Simulation summary

Formula, Space group, Functional, Remark, Energy relative to the composition-weighted average of Ge₂CO₂ and Si₂CO₂ in their I4̄m2 forms [meV/atom]
Si₃GeC₂O₄, No. 5, rSCAN, doubtful: it includes the strain energy of another functional's geometry, -1.149